Computed values

According to DFT-PBE, Nb2CN (R-3m) (remark: doubtful: it includes the strain energy of another functional's geometry) has an energy relative to the ordered P4/mmm structure of -40.71 meV atom⁻¹.